Computed values

rutile MgF2 (P42/mnm) by r2SCAN+rVV10 → shear elastic modulus 55 GPa, Young modulus 141 GPa [experimental value: shear modulus = 53.9 GPa, Young's modulus = 110 GPa]
half-Heusler YNiBi by r2SCAN → shear elastic modulus 55 GPa, Young modulus 136 GPa
Li₃Ag₃PbBr₈ (R3̄m) by r2SCAN+rVV10 → shear elastic modulus 12 GPa, Young modulus 33 GPa
U₂Mo₂C₃ (C2/m) by PBEsol → shear elastic modulus 115 GPa, Young modulus 289 GPa
Mn₃FeGe₂ (Ibam) by r2SCAN → shear elastic modulus 30 GPa, Young modulus 81 GPa
potassium ferrate (Pnma) by r2SCAN+U → shear elastic modulus 15 GPa, Young modulus 40 GPa
MgVO2 (R-3m) by r2SCAN+U → shear elastic modulus 121 GPa, Young modulus 295 GPa
vanadium dioxyfluoride (C2/m) by r2SCAN+U+rVV10 → shear elastic modulus 27 GPa, Young modulus 65 GPa